{"formula": "BaGaSi5", "sg": "Pnma", "xc": "DFT-r2SCAN", "shear modulus G [GPa]": 64, "Young's modulus [GPa]": 149}
{"formula": "monoclinic RbBiSb (rubidium bismuth antimonide)", "sg": "C2/m, No. 12", "xc": "DFT-r2SCAN", "compression modulus [GPa]": 15}
{"formula": "monoclinic Bi₂In₄S₉ (bismuth indium sulfide)", "sg": "P2₁/m, No. 11", "xc": "perturbation theory (r²SCAN)", "electronic relative permittivity εel provided to AMSET": 8.1}
{"formula": "orthorhombic Zn₂TiSnN₄ (zinc titanium tin nitride)", "sg": "Pmn2₁, No. 31", "xc": "DFT-r2SCAN", "D_calc [g/cm^3]": 5.77, "energy relative to competing phases [meV atom⁻¹]": 14, "cohesive energy Ec [eV/atom]": 4.30}
{"formula": "Na3Li(CN2)2", "sg": "R-3", "case": "(0001) surface", "xc": "DFT-r2SCAN", "surface formation energy [J/m2]": 0.3}
{"formula": "tetragonal HgIn₂Te₄ (mercury indium telluride)", "sg": "P4̄2m, No. 111", "case": "(0 0 1) surface plane", "xc": "r²SCAN+rVV10", "valence band maximum below the vacuum level [eV]": 5.0}
{"formula": "GaVO4", "sg": "Pc", "xc": "DFT-r2SCAN", "static dielectric constant": 6}
{"formula": "hexagonal ZnMnMo₃O₈ (zinc manganese molybdenum oxide)", "sg": "P6₃mc, No. 186", "xc": "r²SCAN+U", "shear modulus G [GPa]": 60, "Young's modulus [GPa]": 162}
{"formula": "cubic BeO (beryllium oxide)", "sg": "F4̄3m, No. 216", "xc": "DFT-r2SCAN", "D_calc [g/cm^3]": 3.04, "energy relative to competing phases [meV atom⁻¹]": 7, "cohesive energy Ec [eV/atom]": 6.29, "lab value": "BeO (P63mc): cohesive energy 6.073 eV per atom (heats of formation); BeO (wurtzite, P63mc): density 3.03 g/cm³"}
{"formula": "cubic Li₃Pt₄Ge (lithium platinum germanide)", "sg": "Im3̄m, No. 229", "case": "spin-orbit: if heavy", "xc": "the Boltzmann equation for a metal (r²SCAN, scaled by Ziman's formula, with PBEsol's spin-orbit correction)", "r2SCAN Ziman electron-phonon resistivity at 77 K, SOC-corrected where applicable [uOhm cm]": 1.18}
{"formula": "trigonal CaSiTeO₆(0001)", "sg": "P312, No. 149", "xc": "DFT-r2SCAN", "surface formation energy [J/m2]": 1.1}
{"formula": "monoclinic LiZr₃TaN₆ (lithium zirconium tantalum nitride)", "sg": "C2, No. 5", "xc": "DFT-r2SCAN", "formation energy from the elements [eV/atom]": -1.6}